Crystal; Space group; Functional; Average Bader volume of Fe [Å^3]; Average Bader volume of Pt [Å^3]; Average Bader volume of Ag [Å^3]
Fe₂Pt₉Ag; P4/mmm, #123; r²SCAN; 9.4; 16.4; 13.5